CaCdBi [I4/mmm, #139]
functional: BEEF-vdW
formation energy: -0.5 eV/atom

ScNbRh4 [F-43m]
functional: PET-OMat-S (machine-learned potential)
formation energy: -0.4 eV/atom

Fe₃MoAl₂ [P3m1, #156]
functional: RPA@PBEsol
remark: doubtful: it includes the strain energy of another functional's geometry
formation energy: -0.1 eV/atom

Ga₄AlP₂As₃ [R3m, #160]
functional: r2SCAN meta-GGA
formation energy: -0.5 eV/atom